First-principles data

## Zn2Al5 [C2/m], Ge(Al) (next to 6 Al and 6 Zn), x_Ge = 10%
DFT-PBE results
a: 9.673 Å
lattice parameter b: 2.840 Å
lattice constant c: 8.382 Å
average bond length at the dopant site (12 nearest neighbors): 2.875 Å
volumetric strain based on volume per atom: 1.156 %

## diamond-cubic Ge [Fd-3m]
GFN1-xTB (tight binding) results
density of states within about 0.4 eV of the Fermi energy: 0.056 states/eV per atom

## Ti4CN3(110) slab [P4/mmm], 4.2 Å thick
DFT-PBEsol results
computed band gap: 0.00 eV

## NbBiCl [P3m1], atomically thin sheet, 3-layer stack
PBE+D3(BJ) results
E_vac − EF: 3.75 eV

## metallic silver(111) slab, 7.0 Å thick
MEAM (force field) results
surface energy σ: 0.83 J m⁻²
experiment: Ag (Fm-3m): mean surface energy = 1.14 J/m² (crystal-vapour)

## ordered HgS0.5Te0.5(11-20) slab [P3m1], 6.6 Å thick
DFT-PBE results
electron affinity (EA): 4.16 eV

## LuTlPI, S(I) in a sheet, x_S = 25%
DFT-PBE results
remark: doubtful
net spin magnetisation per cell: 0.000 μB
largest local spin magnetic moment μ_spin: 0.000 μB

## Ti4HgPbC2 [P-6m2]
PET-OMAD-S (machine-learned potential) results
lowest q = 0 optical phonon frequency ν_opt (minus sign if imaginary): 43.54 1/cm

## Hf2Ga [I4/mcm]
DFT-PBE results
density of states within about 0.4 eV of the Fermi energy: 0.929 states/eV per atom

## cubic sodium tetraselenoantimonate
PBE0@PBE results
computed Eg^dir: 2.524 eV

## InBTeF4 [F-43m]
DFT-PBE results
density of states within about 0.4 eV of the Fermi energy: 0.169 states/eV per atom

## Mg3SSe2(11-20) slab [P3m1], 8.3 Å thick
DFT (LDA) results
computed Eg^dir: 2.760 eV

## Ti2OS2 [P-6m2]
DFT-PBE results
remark: doubtful: it includes the strain energy of another functional's geometry
formation energy: -1.90 eV/atom

## SbGaSe2Te [Pm]
DFT-PBE results
remark: doubtful: it includes the strain energy of another functional's geometry
formation energy: -0.26 eV/atom

## Hf3CN2 [C2/m], V(Hf)^0 (site 1 of 2), 30-atom cell, chemical potentials of the pure elements
DFT-PBEsol results
E_form: 4.22 eV

## LiCr3O8 [Pnnm], Be substituting for Li, 1 in 4
r2SCAN+rVV10 results
remark: not the ground state
computed largest eigenvalue gap in the neighborhood of the Fermi level: 0.907 eV
computed energy gap between occupied and unoccupied states: 0.000 eV

## ordered Ga0.25Al0.75N [P3m1], Ga(Al)^0 (site 1 of 3), (0001) biaxial strain ε = +3%, 32-atom cell, relative to the pure elements
PET-OMat-S (machine-learned potential) results
E_form: 1.84 eV

## SrHg, (110) film, about 8 Å thick, with Lu for the outermost Sr
DFT-PBE results
remark: doubtful
density of states within about 0.2 eV of the Fermi energy: 0.931 states/eV per atom

## ordered Sc0.25In0.75N [Pm], C(N) (site 3 of 4), x_C = 12.5%
DFT-r2SCAN results
remark: doubtful: the cells may be in different spin or electronic states, so their differences needn't come from the stated change
average bond length at the dopant site (4 nearest neighbors): 2.180 Å

## VW2Ge3Si3 [Cm]
DFT-PBEsol results
density of states within about 0.4 eV of the Fermi energy: 0.294 states/eV per atom

## SiGe5N8 [Pm]
DFT (LDA) results
remark: doubtful: it includes the strain energy of another functional's geometry
formation energy: -0.50 eV/atom

## calcite-type gallium orthoborate, N(O), x_N = 16.7%
DFT-r2SCAN results
net spin magnetisation per cell: 1 μB
largest local spin magnetic moment μ_spin: 0.610 μB

## MnBi2Se2Te2 [R3m]
MACE-MPA-0+D3(BJ) (machine-learned potential) results
isotropic shear modulus μ (Hill approximation): 18.48 GPa
modulus of elasticity (Hill average): 48.28 GPa
elastic stiffness constant C11: 68.99 GPa
elastic stiffness constant C12: 27.13 GPa
elastic stiffness constant C13: 30.06 GPa
elastic stiffness constant C33: 61.12 GPa

## TiCrBr6, sheet
DFT-PBEsol results
largest local spin magnetic moment μ_spin: 2.934 μB

## In3AsP2 [P4mm]
revPBE results
density of states within about 0.4 eV of the Fermi energy: 0.376 states/eV per atom

## sodium tetrachlorobismuthate, atomically thin sheet
DFT-PBE results
electron affinity (EA): 4.64 eV

## MnRh, film with its surfaces parallel to the (110) planes, around 8 angstroms thick, outermost manganese swapped out for iron
DFT-PBEsol results
magnetic moment per atom: 1.94 Bohr magnetons per atom

## ordered GaTe0.5Se0.5 [R3m], atomically thin sheet, 1L
DFT (LDA) results
remark: doubtful: it includes the strain energy of another functional's geometry
formation energy: -0.37 eV/atom

## In2GaAl2Sb5(100) slab [Imm2], 6.8 Å thick
DFT-PBEsol results
VBM depth below vacuum: 4.71 eV

## YbBiSb [Amm2]
PET-OMat-S (machine-learned potential) results
formation energy: -0.49 eV/atom

## Ca4P2O(100) slab [I4/mmm], 9.0 Å thick
PBEsol0 results
electron affinity (EA): 1.58 eV

## HfSnZr2O8, atomically thin sheet
SevenNet-0+D3(BJ) (machine-learned potential) results
mixing enthalpy ΔH_mix with respect to HfZrO4 and SnZrO4 in the same 2D structure: 7.258 meV atom⁻¹